Calculated properties

According to PBEsol, a chromium atom occupying a germanium lattice site in Zr5Ge3 (space group #193) (dopant: Cr, 16.7%) has a density of states within about 0.4 eV of the Fermi level of 0.774 states/eV per atom.
At the r2SCAN level, neutral copper on the nickel site (5-fold site) in Ga4CuNi3Ca2 (space group #115) (30-atom host supercell, chemical potentials taken from the elemental phases) shows a formation energy of 0.33 eV.
At the PBEsol+SOC level, Ni2PdPtFe2(101) (space group #123) (5.1 Å thick film) shows a work function of 4.70 eV.
According to r²SCAN+D3(BJ), a neutral vacant palladium site (next to 5 In and 7 Pd) in InPd2 (space group #12) (Pd-rich environment, 36 atoms per supercell) (remark: doubtful: it includes the strain energy of another functional's geometry) has a formation energy of 1.42 eV.
According to HSE06, the (110) surface of BaHfWN4 (space group P21/m) (7.9 Å film) has a surface energy of 0.83 J/m².
According to r²SCAN+SOC, a magnesium atom occupying a scandium lattice site (11-fold site) in ZnPt2Sc4 (space group #166) (1 of 16 replaced) has a density of states within about 0.4 eV of the Fermi level of 0.605 states/eV per atom.
At the SG4 level, a gallium atom occupying a gold lattice site in Au2Nb3 (space group #139) (1 of 10 replaced) shows a substitution energy of -0.13 eV.
At the GAM level, neutral iron on the gallium site in GaNiFe2 (space group #123) (cell size N_atoms = 32) shows a density of states within about 0.4 eV of the Fermi level of 0.758 states/eV per atom, a spin polarisation near the Fermi level of -60.84 %, a net spin moment of the cell of 46.67 μB and a largest spin moment on one atom of 2.857 μB.
According to HSEsol, an iodine atom occupying a tellurium lattice site (site 2 of 2) in Nb2Te (space group #12) (1 of 12 replaced) has a density of states within about 0.4 eV of the Fermi level of 0.449 states/eV per atom.
At the r2SCAN level, a neutral vacant thallium site in ZnTlCl3 (space group #12) (cell size N_atoms = 30) shows a net spin moment of the cell of 1.001 μB and a largest spin moment on one atom of 0.291 μB.
According to HSE06, an aluminum atom occupying a germanium lattice site (5-fold site) in NiLaGe3 (space group #107) (1 of 15 replaced) has a substitution energy of -0.06 eV.
At the r2SCAN level, Ga3Pd2Sr (space group #191) shows a lattice constant a of 5.524 Å and a lattice constant c of 4.226 Å.